First-principles data

Within DFT (r2SCAN), Na2HoYS4 in P2/m, #10 (remark: 4f levels left out) is found to have a calculated direct gap Eg^dir of 2.69 eV.
Within r²SCAN+U, MgCrSF5 in P1 is found to have a calculated direct gap Eg^dir of 1.38 eV.
C16H12N2O5Pb in C2/c, #15 was studied in hybrid DFT (HSE06), where its calculated direct gap Eg^dir equals 3.28 eV, its calculated E_gap with SO coupling equals 3.17 eV and its calculated SOC-corrected minimum direct gap equals 3.25 eV.
Within hybrid DFT (HSE06), Cs2Pb2UTe6 in C2/m, #12 is found to have a calculated direct gap Eg^dir of 1.44 eV, a calculated E_gap with SO coupling of 1.05 eV and a calculated SOC-corrected minimum direct gap of 1.13 eV.
SrCa3Sn4O12 in Pm, #6 was studied in hybrid DFT (HSE06), where its calculated direct gap Eg^dir equals 4.09 eV, its calculated E_gap with SO coupling equals 3.98 eV and its calculated SOC-corrected minimum direct gap equals 4.10 eV.
Within hybrid DFT (HSE06), NiCr2TiO6 in R3, #146 is found to have a calculated direct gap Eg^dir of 3.92 eV.
BaCeAg2Br8 in P-1, #2 was studied in hybrid DFT (HSE06), where its calculated direct gap Eg^dir equals 1.41 eV and its calculated E_gap with SO coupling equals 1.34 eV.
AuSCl in P-1, #2 was studied in r²SCAN+rVV10, where its calculated direct gap Eg^dir equals 0.75 eV and its calculated E_gap with SO coupling equals 0.48 eV.